Simulation summary

1. amorphous InGaZnO4 (cooled at 3 K/ps), O atom (bonded to 1 In and 2 Ga; 3.52 Å from the defect) at an O vacancy with one H 3.6 Å away (charge -1; as H on metal; the missing O was bonded to 2 In and 1 Zn; the metals nearest to the vacant site are Zn at 1.4 Å, Ga at 1.5 Å, In at 2.4 Å, Zn at 2.9 Å and Zn at 3.5 Å): DFT-r2SCAN (remark: not checked against measurements; a learned potential made the glass; metals trap two of the electrons, and in HSE06 such forms are almost never as stable as charge +1; without the cell's charged background, about 0.2 eV higher per unit of positive charge; with the core hole its sign may differ) initial-state O 1s binding-energy shift (relative to its element's mean in the defect-free film) -0.21 eV, initial-state O 1s binding-energy shift (relative to the same atom without the defect) 0.02 eV
2. amorphous multicomponent oxide with In, Ga and Zn cations in a mole ratio of 3:2:1, O atom (bonded to 2 In and 2 Ga; 2.72 Å from the defect) at an O vacancy holding one H (charge -1; as H on metal; the missing O was bonded to 2 In and 2 Ga; nearest metals Ga at 1.6 Å, Ga at 1.7 Å, In at 2.5 Å, In at 2.9 Å and In at 3.5 Å): DFT-r2SCAN (remark: not checked against measurements; a learned potential made the glass; metals trap two of the electrons, and in HSE06 such forms are almost never as stable as charge +1; includes a lasting rearrangement of the glass; without the cell's charged background, about 0.2 eV higher per unit of positive charge; with the core hole its sign may differ) initial-state O 1s binding-energy shift (relative to its element's mean in the defect-free film) 0.18 eV, initial-state O 1s binding-energy shift (relative to the same atom without the defect) -0.17 eV
3. amorphous form of In2O3, O atom (bonded to 4 In; 3.36 Å from the defect) at interstitial H (charge -1; as H on metal; nearest metals In at 2.0 Å, In at 2.1 Å, In at 2.4 Å, In at 2.8 Å and In at 3.3 Å): DFT-r2SCAN (remark: not checked against measurements; a learned potential made the glass; usually not the lowest form at this charge; without the cell's charged background, about 0.2 eV higher per unit of positive charge; with the core hole its sign may differ) initial-state O 1s binding-energy shift (relative to its element's mean in the defect-free film) 0.15 eV, initial-state O 1s binding-energy shift (relative to the same atom without the defect) 0.00 eV
4. amorphous multicomponent oxide with In, Ga and Zn cations in a mole ratio of 2:1:3, O atom (bonded to 3 In and 1 Ga; 2.78 Å from the defect) at an O vacancy (charge 0; the missing O was bonded to 2 In, 1 Ga and 1 Zn; nearest metals In at 2.3 Å, In at 2.4 Å, Zn at 2.5 Å, Ga at 3.0 Å and Zn at 3.2 Å): DFT-r2SCAN (remark: not checked against measurements; a learned potential made the glass; with the core hole its sign may differ) initial-state O 1s binding-energy shift (relative to its element's mean in the defect-free film) 0.01 eV, initial-state O 1s binding-energy shift (relative to the same atom without the defect) 0.07 eV
5. amorphous In-Ga-Zn oxide (In:Ga:Zn = 1:3:2), O atom (bonded to 1 In, 1 Ga and 2 Zn; 2.54 Å from the defect) at an O vacancy with one H 3.9 Å away (charge -1; as H on metal; the missing O was bonded to 1 Ga and 3 Zn; the metals nearest to the vacant site are Ga at 1.6 Å, Zn at 1.6 Å, Ga at 2.0 Å, Ga at 3.2 Å and Ga at 3.3 Å): DFT-r2SCAN (remark: not checked against measurements; a learned potential made the glass; it may ionize in a larger cell; metals trap two of the electrons, and in HSE06 such forms are almost never as stable as charge +1; without the cell's charged background, about 0.2 eV higher per unit of positive charge; with the core hole its sign may differ) initial-state O 1s binding-energy shift (relative to its element's mean in the defect-free film) -0.03 eV, initial-state O 1s binding-energy shift (relative to the same atom without the defect) 0.11 eV
6. amorphous multicomponent oxide with In, Ga and Zn cations in a mole ratio of 4:1:1, O atom (bonded to 2 In and 1 Ga; 3.51 Å from the defect) at interstitial H (charge -1; as a hydroxyl; nearest metals Zn at 2.4 Å, In at 2.6 Å, In at 2.7 Å, In at 3.0 Å and In at 3.3 Å): DFT-r2SCAN (remark: not checked against measurements; a learned potential made the glass; metals trap two of the electrons, and in HSE06 such forms are almost never as stable as charge +1; includes a lasting rearrangement of the glass; without the cell's charged background, about 0.2 eV higher per unit of positive charge; with the core hole its sign may differ) initial-state O 1s binding-energy shift (relative to its element's mean in the defect-free film) -0.14 eV, initial-state O 1s binding-energy shift (relative to the same atom without the defect) 0.19 eV
7. amorphous multicomponent oxide with In, Ga and Zn cations in a mole ratio of 1:1:2, O atom (of a hydroxyl; neighbours Ga at 1.93 Å (which has 4 O), Zn at 2.06 Å (4 O), In at 2.31 Å (6 O); H at 0.982 Å; 0.98 Å from the defect) at interstitial H (charge +1; as a hydroxyl; nearest metals Ga at 2.4 Å, Zn at 2.5 Å, Ga at 2.7 Å, Zn at 2.8 Å and In at 2.9 Å): DFT-r2SCAN (remark: not checked against measurements; a learned potential made the glass; without the cell's charged background, about 0.2 eV higher per unit of positive charge; with the core hole its sign may differ) initial-state O 1s binding-energy shift (relative to its element's mean in the defect-free film) 1.64 eV, initial-state O 1s binding-energy shift (relative to the same atom without the defect) 2.03 eV
8. amorphous InZnO_x (In/Zn = 1/2), O atom (bonded to 4 In; 2.78 Å from the defect) at an O vacancy (charge 0; the missing O was bonded to 2 In and 2 Zn; nearest metals In at 1.5 Å, Zn at 1.9 Å, Zn at 2.4 Å, In at 2.5 Å and Zn at 2.9 Å): DFT-r2SCAN (remark: not checked against measurements; a learned potential made the glass; includes a lasting rearrangement of the glass; with the core hole its sign may differ) initial-state O 1s binding-energy shift (relative to its element's mean in the defect-free film) 0.10 eV, initial-state O 1s binding-energy shift (relative to the same atom without the defect) 0.20 eV
9. amorphous In-Ga oxide (In:Ga = 3:1), O atom (bonded to 3 In; to 4 In without the defect; 2.44 Å from the defect) at an O vacancy (charge 0; the missing O was bonded to 3 In; nearest metals In at 1.6 Å, In at 1.8 Å, In at 2.3 Å, Ga at 3.6 Å and In at 3.8 Å): DFT-r2SCAN (remark: not checked against measurements; a learned potential made the glass; with the core hole its sign may differ) initial-state O 1s binding-energy shift (relative to its element's mean in the defect-free film) -0.14 eV, initial-state O 1s binding-energy shift (relative to the same atom without the defect) 0.20 eV
10. amorphous In-Ga oxide (In:Ga = 1:2), O atom (bonded to 3 Ga; 2.89 Å from the defect) at an O vacancy (charge +2; the missing O was bonded to 3 Ga; nearest metals Ga at 2.1 Å, Ga at 2.4 Å, Ga at 2.5 Å, In at 3.2 Å and Ga at 3.3 Å): DFT-r2SCAN (remark: not checked against measurements; a learned potential made the glass; without the cell's charged background, about 0.2 eV higher per unit of positive charge; with the core hole its sign may differ) initial-state O 1s binding-energy shift (relative to its element's mean in the defect-free film) 0.81 eV, initial-state O 1s binding-energy shift (relative to the same atom without the defect) 0.54 eV
11. amorphous InGaO_x (In/Ga = 1/1), O atom (bonded to 2 In and 1 Ga; 2.83 Å from the defect) at an O vacancy holding two H (charge 0; as two H on metals; the missing O was bonded to 3 Ga; nearest metals Ga at 1.6 Å, Ga at 2.1 Å, Ga at 2.4 Å, In at 3.3 Å and Ga at 3.4 Å): DFT-r2SCAN (remark: not checked against measurements; a learned potential made the glass; includes a lasting rearrangement of the glass; with the core hole its sign may differ) initial-state O 1s binding-energy shift (relative to its element's mean in the defect-free film) -0.13 eV, initial-state O 1s binding-energy shift (relative to the same atom without the defect) -0.13 eV
12. amorphous InGaO_x (In/Ga = 2/1), O atom (bonded to 2 In and 1 Ga; 3.40 Å from the defect) at an O vacancy holding two H (charge +2; as one H on metal and a hydroxyl; the missing O was bonded to 4 In; nearest metals In at 2.1 Å, In at 2.2 Å, In at 2.5 Å, In at 2.6 Å and Ga at 3.6 Å): DFT-r2SCAN (remark: not checked against measurements; a learned potential made the glass; without the cell's charged background, about 0.2 eV higher per unit of positive charge; with the core hole its sign may differ) initial-state O 1s binding-energy shift (relative to its element's mean in the defect-free film) 0.05 eV, initial-state O 1s binding-energy shift (relative to the same atom without the defect) 0.07 eV
13. amorphous In-Zn oxide (In:Zn = 1:3), O atom (bonded to 1 In and 3 Zn; 3.58 Å from the defect) at an O vacancy with one H 3.4 Å away (charge -1; as H on metal; the missing O was bonded to 3 In and 1 Zn; the metals nearest to the vacant site are In at 1.7 Å, Zn at 2.0 Å, Zn at 2.2 Å, Zn at 2.7 Å and Zn at 3.0 Å): DFT-r2SCAN (remark: not checked against measurements; a learned potential made the glass; it may ionize in a larger cell; metals trap two of the electrons, and in HSE06 such forms are almost never as stable as charge +1; without the cell's charged background, about 0.2 eV higher per unit of positive charge; with the core hole its sign may differ) initial-state O 1s binding-energy shift (relative to its element's mean in the defect-free film) -0.12 eV, initial-state O 1s binding-energy shift (relative to the same atom without the defect) -0.11 eV
14. amorphous multicomponent oxide with In, Ga and Zn cations in a mole ratio of 1:1:4, O atom (bonded to 2 In and 2 Zn; 3.28 Å from the defect) at an O vacancy (charge 0; the missing O was bonded to 2 In and 2 Zn; nearest metals In at 1.5 Å, Zn at 1.8 Å, Zn at 2.2 Å, Ga at 3.0 Å and In at 3.1 Å): DFT-r2SCAN (remark: not checked against measurements; a learned potential made the glass; with the core hole its sign may differ) initial-state O 1s binding-energy shift (relative to its element's mean in the defect-free film) -0.31 eV, initial-state O 1s binding-energy shift (relative to the same atom without the defect) -0.13 eV
15. amorphous GaZnO_x (Ga/Zn = 2/1), O atom (bonded to 2 Ga and 1 Zn; 3.98 Å from the defect) at an O vacancy (charge 0; the missing O was bonded to 2 Ga and 1 Zn; nearest metals Ga at 1.2 Å, Ga at 1.5 Å, Zn at 2.7 Å, Ga at 3.5 Å and Zn at 3.6 Å): DFT-r2SCAN (remark: not checked against measurements; a learned potential made the glass; includes a lasting rearrangement of the glass; with the core hole its sign may differ) initial-state O 1s binding-energy shift (relative to its element's mean in the defect-free film) 0.50 eV, initial-state O 1s binding-energy shift (relative to the same atom without the defect) 0.23 eV
16. amorphous InZnO_x (In/Zn = 1/1), O atom (bonded to 2 In and 2 Zn; 3.58 Å from the defect) at an O vacancy (charge +2; the missing O was bonded to 1 In and 3 Zn; nearest metals In at 1.9 Å, Zn at 2.2 Å, Zn at 2.6 Å, Zn at 3.0 Å and Zn at 3.3 Å): DFT-r2SCAN (remark: not checked against measurements; a learned potential made the glass; includes a lasting rearrangement of the glass; without the cell's charged background, about 0.2 eV higher per unit of positive charge; with the core hole its sign may differ) initial-state O 1s binding-energy shift (relative to its element's mean in the defect-free film) 0.54 eV, initial-state O 1s binding-energy shift (relative to the same atom without the defect) 0.22 eV
17. amorphous multicomponent oxide with In, Ga and Zn cations in a mole ratio of 1:2:1, O atom (of a hydroxyl; neighbours Ga at 1.84 Å (which has 4 O), In at 2.11 Å (6 O); H at 1.002 Å; 1.0 Å from the defect) at an O vacancy holding two H (charge +2; as one H on metal and a hydroxyl; the missing O was bonded to 1 In, 1 Ga and 1 Zn; nearest metals Zn at 1.9 Å, Ga at 2.1 Å, In at 2.9 Å, Ga at 3.3 Å and Ga at 3.3 Å): DFT-r2SCAN (remark: not checked against measurements; a learned potential made the glass; without the cell's charged background, about 0.2 eV higher per unit of positive charge; with the core hole its sign may differ) initial-state O 1s binding-energy shift (relative to its element's mean in the defect-free film) 0.72 eV, initial-state O 1s binding-energy shift (relative to the same atom without the defect) 0.72 eV
18. amorphous multicomponent oxide with In, Ga and Zn cations in a mole ratio of 2:1:1, O atom (bonded to 1 In, 2 Ga and 1 Zn; 3.13 Å from the defect) at interstitial H (charge -1; as H on metal; nearest metals In at 1.8 Å, Ga at 1.9 Å, Ga at 2.7 Å, Ga at 3.2 Å and In at 3.2 Å): DFT-r2SCAN (remark: not checked against measurements; a learned potential made the glass; the structure isn't a minimum in HSE06; usually not the lowest form at this charge; includes a lasting rearrangement of the glass; without the cell's charged background, about 0.2 eV higher per unit of positive charge; with the core hole its sign may differ) initial-state O 1s binding-energy shift (relative to its element's mean in the defect-free film) 0.28 eV, initial-state O 1s binding-energy shift (relative to the same atom without the defect) 0.14 eV
19. amorphous InGaO_x (In/Ga = 1/5), O atom (bonded to 2 In and 1 Ga; 2.55 Å from the defect) at an O vacancy holding one H (charge +1; as H on metal; the missing O was bonded to 1 In and 2 Ga; nearest metals Ga at 1.7 Å, In at 2.1 Å, Ga at 2.3 Å, Ga at 3.2 Å and Ga at 3.4 Å): DFT-r2SCAN (remark: not checked against measurements; a learned potential made the glass; without the cell's charged background, about 0.2 eV higher per unit of positive charge; with the core hole its sign may differ) initial-state O 1s binding-energy shift (relative to its element's mean in the defect-free film) 0.17 eV, initial-state O 1s binding-energy shift (relative to the same atom without the defect) 0.20 eV
20. amorphous multicomponent oxide with In, Ga and Zn cations in a mole ratio of 1:4:1, O atom (bonded to 1 In, 1 Ga and 1 Zn; 2.90 Å from the defect) at interstitial H (charge -1; as H on metal; nearest metals Ga at 1.7 Å, Zn at 1.9 Å, Ga at 2.5 Å, Ga at 2.6 Å and Ga at 3.2 Å): DFT-r2SCAN (remark: not checked against measurements; a learned potential made the glass; usually not the lowest form at this charge; without the cell's charged background, about 0.2 eV higher per unit of positive charge; with the core hole its sign may differ) initial-state O 1s binding-energy shift (relative to its element's mean in the defect-free film) -0.67 eV, initial-state O 1s binding-energy shift (relative to the same atom without the defect) -0.18 eV
21. amorphous GaZnO_x (Ga/Zn = 5/1), O atom (bonded to 2 Ga and 1 Zn; 3.21 Å from the defect) at an O vacancy (charge +2; the missing O was bonded to 3 Ga; nearest metals Ga at 1.7 Å, Ga at 2.4 Å, Ga at 2.7 Å, Ga at 2.9 Å and Ga at 3.2 Å): DFT-r2SCAN (remark: not checked against measurements; a learned potential made the glass; without the cell's charged background, about 0.2 eV higher per unit of positive charge; with the core hole its sign may differ) initial-state O 1s binding-energy shift (relative to its element's mean in the defect-free film) 0.09 eV, initial-state O 1s binding-energy shift (relative to the same atom without the defect) 0.14 eV
22. amorphous GaZnO_x (Ga/Zn = 1/5), O atom (bonded to 1 Ga and 2 Zn; 2.95 Å from the defect) at an O vacancy (charge 0; the missing O was bonded to 1 Ga and 3 Zn; nearest metals Ga at 1.6 Å, Zn at 1.7 Å, Zn at 2.6 Å, Zn at 2.8 Å and Ga at 3.2 Å): DFT-r2SCAN (remark: not checked against measurements; a learned potential made the glass; with the core hole its sign may differ) initial-state O 1s binding-energy shift (relative to its element's mean in the defect-free film) -0.27 eV, initial-state O 1s binding-energy shift (relative to the same atom without the defect) 0.00 eV
23. amorphous InZnO_x (In/Zn = 1/5), O atom (of a hydroxyl; neighbours Zn at 2.07 Å (which has 4 O), In at 2.15 Å (5 O), In at 2.35 Å (6 O); H at 0.995 Å; 0.99 Å from the defect) at an O vacancy holding two H (charge +2; as one H on metal and a hydroxyl; the missing O was bonded to 2 In and 2 Zn; nearest metals Zn at 1.8 Å, In at 2.4 Å, In at 2.4 Å, Zn at 2.8 Å and Zn at 3.6 Å): DFT-r2SCAN (remark: not checked against measurements; a learned potential made the glass; without the cell's charged background, about 0.2 eV higher per unit of positive charge; with the core hole its sign may differ) initial-state O 1s binding-energy shift (relative to its element's mean in the defect-free film) 1.38 eV, initial-state O 1s binding-energy shift (relative to the same atom without the defect) 1.84 eV
24. amorphous multicomponent oxide with In, Ga and Zn cations in a mole ratio of 2:3:1, O atom (bonded to 2 In and 1 Ga; 3.44 Å from the defect) at interstitial H (charge -1; as H on metal; nearest metals In at 1.9 Å, In at 1.9 Å, In at 2.8 Å, Ga at 3.0 Å and Ga at 3.1 Å): DFT-r2SCAN (remark: not checked against measurements; a learned potential made the glass; usually not the lowest form at this charge; includes a lasting rearrangement of the glass; without the cell's charged background, about 0.2 eV higher per unit of positive charge; with the core hole its sign may differ) initial-state O 1s binding-energy shift (relative to its element's mean in the defect-free film) -0.68 eV, initial-state O 1s binding-energy shift (relative to the same atom without the defect) -0.17 eV